Calculated properties

* silver substituted on the Cu sublattice at the symmetric (101)[010] tilt grain boundary in θ-CuAl₂, boundary loaded with 1.08 solute atoms per nm²: PBEsol (remark: not checked against measurements; a lower structure of the clean boundary exists) energy of segregation from the same kind of site in bulk CuAl₂ to the most stable site (negative if bound) -0.18 eV